DFT results

rhombohedral Cu3 In1 O2 [R3̄m, rhombohedral], at 10 GPa by r²SCAN -> ρλ along the c-axis 82.20 10⁻¹⁶ Ω m²